* ordered Sc0.5In0.5N (P3m1, No. 156), +1.5% biaxial strain in the (0001) plane, other dimensions held: GW (G0W0@PBE) computed direct band gap 1.993 eV
* Ba2PbZr3O9 (P4/mmm, No. 123), at 7.5 GPa: DFT (PBEsol) computed direct band gap 3.538 eV
* ordered Si0.5Ge0.5 (Ama2, No. 40), +1.6% uniaxial strain along [100]: GFN1-xTB (tight binding) computed direct band gap 0.307 eV
* ordered Sn0.25Si0.75 (P3m1, No. 156), +1.2% uniaxial strain along [1-100]: r2SCAN meta-GGA (remark: doubtful: the gap is so narrow that the bands may be crossed or inverted) computed direct band gap 0.242 eV
* Ag2GaAlO4 (P-3m1): DFT (PBE) computed direct band gap 2.084 eV
* KYTi2O6 (Cm, No. 8), on the lattice of KLaTi2O6: DFT (PBE) computed direct band gap 2.735 eV
* Pb2HfTiO6 (Pmm2, No. 25): GW (G0W0@PBEsol) computed direct band gap 3.709 eV
* SnSi5C6 (P3m1): HSE03 computed direct band gap 3.120 eV
* titanium disulfide (TiS2), atomically thin sheet: HSE06 hybrid DFT computed direct band gap 1.088 eV
* K2TaNbS6 (R3m, No. 160), at 4 GPa: HSE06 hybrid DFT computed direct band gap 0.863 eV
* In2GaP3 (P3m1), +1.5% biaxial strain in the (0001) plane: GLLB-SC computed direct band gap 1.200 eV
* K2O (Fm-3m): PBE0@PBE computed direct band gap 4.986 eV
* AgCuHgI4 (P222, No. 16), +2.4% biaxial strain in the (100) plane: PBE0 computed direct band gap 1.648 eV
* SnO2 (Cc): vdW-DF-cx computed direct band gap 1.805 eV [measured: SnO2 (rutile, P42/mnm): band gap 3.54 eV (298 K, direct)]
* ordered Sn0.25Si0.75O2 (Cmmm, No. 65), on the lattice of SnGe3O8: AM05 computed direct band gap 1.437 eV
* Cs2PdC2 (P-3m1, No. 164): revPBE computed direct band gap 1.790 eV
* In2GaAlO6 (Cm), +2.25% uniaxial strain along [010], other dimensions held: DFT-LDA computed direct band gap 1.969 eV
* GeBiSbTe4 (R3m), -1.5% biaxial strain in the (0001) plane, other dimensions held: rev-vdW-DF2 computed direct band gap 0.294 eV [measured: unstrained GeBiSbTe4 (trigonal, R-3m): band gap 0.2 eV]
* Na3CuI4 (R-3m, No. 166): PBE+D3(BJ) computed direct band gap 2.190 eV
* ordered Ge0.25Si0.75O2 (Cmmm, No. 65), +0.5% biaxial strain in the (001) plane: DFT (PBEsol) computed direct band gap 3.792 eV
* GeSe, sheet: HSE06@PBE computed direct band gap 1.260 eV
* ordered ZnSe0.5Te0.5 (R3m, No. 160), at 3 GPa: vdW-DF-cx computed direct band gap 0.688 eV [measured: ZnSe0.5Te0.5 (alloy, F-43m) at ambient pressure: band gap 2.3 eV]
* Mg2CdHg2Se5 (I-4m2), on the lattice of Mg2CdHg2S5: B3LYP computed direct band gap 2.064 eV
* Ge2BiAsTe5 (P3m1, No. 156), on the lattice of Ge2SbAsTe5: optB88-vdW computed direct band gap 0.266 eV